PbCdSSe in P3m1, constrained to the CdHgSSe lattice by PBEsol -> lowest optical phonon at the zone centre (negative if imaginary) -39.62 cm⁻¹
BiNbK2O6 in Fm-3m by vdW-DF2 -> computed band gap 0.35 eV